Calculated properties

We ran HSE06 hybrid DFT on As_Si (site 4 of 5) in C7 Si5 (Pmm2) (substituted fraction x = 1/20) (remark: doubtful: it includes the strain energy of another functional's geometry) and found that its ΔE_sub is 3.26 eV.

We ran DFT (PBEsol) on Co substituting for Mg in MgVO3 (Cmcm) (1 in 6) and found that its ΔE_sub is 4.74 eV.

We ran HSE06 hybrid DFT on Ge_O in tetragonal BaMoO₄ (substituted fraction x = 1/16) and found that its ΔE_sub is 6.95 eV.

When Sn_Al (next to 2 Al, 4 B and 8 Fe) in Al3 B2 Fe4 (P4/mmm) (substituted fraction x = 1/12) is calculated with r2SCAN meta-GGA, the ΔE_sub is 3.62 eV.

When Bi_Mg in B4 Mg1 (Pnma) (substituted fraction x = 1/8) is calculated with DFT (PBEsol), the ΔE_sub is 4.28 eV.

We ran r2SCAN meta-GGA on P substituting for O (site 3 of 3) in Ca2Al2O5 (Ima2) (1 in 20) and found that its ΔE_sub is 7.43 eV.

When Te_B in AlB2-type TaB₂ (P6/mmm) (substituted fraction x = 1/16) is calculated with vdW-DF3-opt1 (remark: doubtful: it includes the strain energy of another functional's geometry), the ΔE_sub is 10.67 eV.

We ran r²SCAN+rVV10 on Ni substituting for Ir (site 2 of 3) in CrIr5 (P4/mmm) (1 in 45) and found that its ΔE_sub is 0.04 eV.

When Ir substituting for Ru in Nb6RuIn (Pm-3) (1 in 4) is calculated with DFT (PBEsol), the ΔE_sub is -0.85 eV.

We ran rev-vdW-DF2 on Bi substituting for Ge in LaRh6Ge3As (P-6m2) (1 in 9) (remark: doubtful: it includes the strain energy of another functional's geometry) and found that its ΔE_sub is 2.13 eV.

We ran HSE06 hybrid DFT on P_Se in ordered Mg₀.₂₅Cd₀.₇₅Se (P-43m) (substituted fraction x = 1/16) and found that its ΔE_sub is 2.98 eV.

We ran MS1 on Li substituting for In in InNbO4 (P2/c) (1 in 8) (remark: doubtful: it includes the strain energy of another functional's geometry) and found that its ΔE_sub is 3.07 eV.

When Pb substituting for Ge (site 3 of 3) in K2Cu3Ge5O14 (P-1) (1 in 5) is calculated with HSE06 hybrid DFT (remark: doubtful: it includes the strain energy of another functional's geometry), the ΔE_sub is 3.88 eV.

When Mo substituting for W in Rb3NaW2O8 (P-3m1) (1 in 6) is calculated with r²SCAN+rVV10, the ΔE_sub is 0.59 eV.

We ran PBEsol+D3(BJ) on Ga substituting for Si (site 2 of 2) in MgHgSi2As4 (I-4) (1 in 16) (remark: doubtful: it includes the strain energy of another functional's geometry) and found that its ΔE_sub is 0.39 eV.

We ran r²SCAN+rVV10 on Co substituting for Ni (site 1 of 2) in Hf2TiPd2Ni2Sb4 (P1) (1 in 6) and found that its ΔE_sub is 0.43 eV.